DFT results

| crystal | symmetry | system | theory | result |
|---|---|---|---|---|
| Ag1 Au2 Cu1 | P4/mmm | - | AM05 | density of states within about 0.2 eV of the Fermi energy 0.287 states/eV per atom; mean Fermi velocity ⟨vF⟩ 10.63 10⁵ m/s |
| Cu1 Ga2 Na1 O4 | P-6m2 | - | mBEEF | density of states within about 0.2 eV of the Fermi energy 0.159 states/eV per atom |
| Ge1 Ir1 Si3 V3 | R3 | - | DFT (r2SCAN) | density of states within about 0.2 eV of the Fermi energy 0.609 states/eV per atom |
| Ag1 Cd1 Cu1 Sc1 | F-43m | with the lattice vectors of ScAgCuIn | vdW-DF-cx | density of states within about 0.2 eV of the Fermi energy 0.643 states/eV per atom; mean Fermi velocity ⟨vF⟩ 5.012 10⁵ m/s |